## thiospinel CuIr2S4 (Fd-3m), -4.5% biaxial strain in the (001) plane
PBE results
density: 8.200 g/cm³
mean distance to the nearest neighbour: 2.306 Å
shortest distance from S to its first shell of neighbours: 2.289 Å
longest distance from S to its first shell of neighbours: 2.383 Å
strain normal to the (001) plane: 4.521 %
expt.: unstrained CuIr2S4 (cuproiridisite, Fd-3m): density 7.84 g/cm³